crystal & space group & method & bulk modulus [GPa] & experiment \\
\hline
Mn6OsPtN2 & P4/mmm & PET-OMat-S (machine-learned potential) & 131 & - \\
Ga5AlAs6 & Cm & GFN1-xTB (tight binding) & 54 & - \\
As & Pm-3m & DFT-PBEsol & 91 & As (R-3m): bulk modulus = 63.1 GPa (298 K) \\
HfNbO4 & R-3m & SevenNet-l3i5 (machine-learned potential) & 245 & - \\
Cd6SSe3Te2 & P3m1 & DFT-PBEsol & 67 & - \\
SnTiReTe6 & Cm & PET-OMat-S (machine-learned potential) & 20 & - \\
α-sodium aluminate & - & DFT-PBEsol & 135 & - \\
Ru2CoNiSi8 & P4mm & PET-OMat-S (machine-learned potential) & 155 & - \\